crystal; system; theory; remark; result
clean InP(110) surface; "C atom (in C2H5Zn; bonded to 2 H, C and Zn) of the adsorbed product of the step ZnEt2 → ZnEt* + Et*, coverage 0.68 per nm²"; HSE06 ΔSCF on r2SCAN+rVV10 geometries; "its lab check passed, but had no case like this; the product may have lower forms"; BE(C 1s) relative to E_vac of the surface prior to adsorption (single-line experimental calibration) 288.82 eV
amorphous Ga-Zn-O with Ga:Zn = 1:2; "Ga atom (neighbours O at 1.82, 1.85 and 1.89 Å; H at 1.60 Å; nearest metal Zn at 3.01 Å; 1.6 Å from the defect) at an O vacancy holding one H (charge 0; as H on metal; the missing O was bonded to 3 Ga; nearest metals Ga at 1.7 Å, Ga at 1.9 Å, Ga at 2.3 Å, Zn at 3.4 Å and Zn at 3.7 Å)"; HSE06 on r2SCAN geometries; "not checked against measurements; a learned potential made the glass; it may ionize in a larger cell; this method's Ga and In couplings were 30 to 70% too small in two measured radicals; the isotropic part lacks core polarization; this form is never the stable one in HSE06"; "Fermi contact term of the ⁶⁹Ga nucleus 66.4 MHz; principal value of A(⁶⁹Ga) with the smallest magnitude 53.2 MHz; intermediate-magnitude principal value of the ⁶⁹Ga hyperfine tensor 56.1 MHz; largest-magnitude ⁶⁹Ga A-tensor principal component 89.8 MHz"
otherwise clean AlSb(110); reaction C2H5* + H* → C2H6(g) (recombinative desorption) at two bonded surface atoms (Al-C2H5 and Sb-H), 1.61 nm² cell; r2SCAN+rVV10; -; "d(C–H) at the TS (bond formed) 1.65 Å; d(Al–C) at the TS (bond cleaved) 2.10 Å; d(Sb–H) at the TS (bond cleaved) 2.01 Å; lower bound on the imaginary vibrational wavenumber of the transition state 956 cm-1"
initially clean W(110) with 10.6 O atoms added per nm²; recoil ejection of W from the surface, kick along the outward normal to the W atom, which has 10 W-W and 3 W-O bonds to the surface and lies 1.16 Å below the highest atom, 0.85 nm² cell at 0 K, one trajectory after a recoil of 17.97 eV; r2SCAN molecular dynamics; -; "displacement of W along the outward surface normal after 13.65 fs 0.58 Å; displacement of W along the outward surface normal after 25.17 fs 1.02 Å; displacement of W along the outward surface normal after 39.76 fs 1.56 Å; displacement of W along the outward surface normal after 52.59 fs 2.01 Å; displacement of W along the outward surface normal after 69.16 fs 2.54 Å; displacement of W along the outward surface normal after 86.98 fs 3.05 Å"
wurtzite-phase Al0.67Sc0.33N in which arsenic occupies 8.33% of the anion positions; stress-free, one quasi-random Al32Sc16N44As4 cell; PBEsol; the same calculation in r2SCAN+rVV10 missed its lab check; "electronic dielectric constant in the basal plane 6.15; εzz^∞ (z ∥ c) 6.75"
hydroxylated monoclinic ZrO2 (-111) with a bridging OH density of 4.5 nm⁻²; "reaction O-Zr(NEt2)3* + H2O → O-Zr(NEt2)2(OH)* + HNEt2 (co-reactant's ligand exchange; following O-H* + Zr(NEt2)4 → O-Zr(NEt2)3* + HNEt2; the grafted Zr is bonded to two O of the surface), 1.33 nm² cell"; transition-state theory on rev-vdW-DF2//r2SCAN+rVV10; "r2SCAN+rVV10 missed its lab check on barriers; the barrier may be largely the molecule's release from another site"; "decadic logarithm of the rate of passage over the barrier (s⁻¹ per empty site) starting from gas at 1 Torr and 300 °C 1.3; decadic logarithm of the rate of passage over the barrier (s⁻¹ per empty site) starting from gas at 1 Torr and 400 °C 1.4; log10 of the rate constant (s⁻¹) for reaction from the adsorbed state at 100 °C -2.5; log10 of the rate constant (s⁻¹) for reaction from the adsorbed state at 200 °C 0.8; log10 of the rate constant (s⁻¹) for reaction from the adsorbed state at 300 °C 2.9; log10 of the rate constant (s⁻¹) for reaction from the adsorbed state at 400 °C 4.4"
InSb:Sn (F-43m, N_Sn = 4.5×10²⁰ cm⁻³, 3.12% of Sb sites); periodic array of neutral dopants, at the undoped r2SCAN+rVV10 lattice, no spin-orbit coupling; r²SCAN; the same calculation in HSE06 missed its lab check; computed Eg(doped) − Eg(undoped), taken between host-like band edges -0.023 eV
first intermediate in the aqueous cleavage of the In-O bond of In(OH)2(H2O)-OSi(OH)3 (a cluster model of a silicate of In) by HCl; "3 further explicit waters, etchant at 1 mol/L, its parts already together, a path on which the metal first binds the new group; at this point: with the bond whole and a new group other than water on the metal"; B3LYP-D4/C-PCM; -; "In–O distance to the leaving group 2.141 Å; In-Cl bond length (entering group) 2.468 Å; entering group–reaction centre–leaving group bond angle 99 degrees"
polar orthorhombic (Pca21) Hf0.5Zr0.5O2 with Ce on 12.5% of the cation sites; clamped to the polar phase's (001) plane at 0% biaxial strain, in its own lowest orientation, one quasi-random Hf14Zr14Ce4O64 cell; r2SCAN+rVV10; -; "V per cation 34.50 Å³; mean biaxial stress (tension positive) 0.0 GPa"
product complex of the gas-phase abstraction WH2Cp2 + F → WHCp2 + HF; doublet; r2SCAN-D4//ωB97X-D3(BJ); "not checked against measurements; strong spin-orbit coupling is left out"; H − H(separated reactants) at 298 K -297.7 kJ mol⁻¹
diamond cubic elemental silicon; S–As complex (S(Si)–As(Si)), charge 0, spin 1/2, about Cs symmetry, nucleus: Si with 4 Si at 2.36 to 2.37 Å, 5.88 Å from the atom with the most spin, mean of 2 alike; HSE06; "the cell is far too small for this state; the isotropic part lacks core polarization"; "weakest principal silicon-29 hyperfine coupling -19.7 MHz; intermediate-magnitude principal value of the ²⁹Si hyperfine tensor -19.9 MHz; largest-magnitude principal value of the ²⁹Si hyperfine tensor -21.2 MHz"
CoSi2(111) (bare, Si-Co-Si termination); "surface Co atom (bonded to 7 Si, and to I and Ti of the adsorbate; 0.4 Å below the adsorbate-free surface's top heavy atom; one of 2 alike) beside reacted TiI4 (split into I3Ti (on Co and Si) and I (on Co and Si)), coverage 0.91 per nm²"; r2SCAN ΔSCF on r2SCAN+rVV10 geometries; "its lab check passed, but had no case like this; other products may be lower"; "Co 2p3/2 CLS relative to the substrate component -0.11 eV; Co 2p3/2 XPS shift due to initial-state effects, measured from the substrate's own peak 0.11 eV; Co 2p3/2 core-level shift from the substrate line (final-state part only) -0.22 eV"